Simulation summary

At the r2SCAN meta-GGA level, AgCu5Pt2La4 (space group #42) (remark: doubtful: the cell and its end members may not have kept one structure) shows a mixing energy relative to La2PtCu3 and La2PtAg3 in the Pmm2 structure of 2.367 meV atom⁻¹.